Computed values

Formula, Symmetry, System, Theory, Energy release (−ΔE) on reactive uptake of H2 [eV per molecule], First-step gravimetric H2 capacity [%], Energy release (−ΔE) on reactive uptake of H2O [eV per molecule], First-step gravimetric H2O capacity [%]
BaNd2CoO5, "Immm, #71", species: H2 H2O, r2SCAN+U, 1.38, 0.36, 1.28, 6.4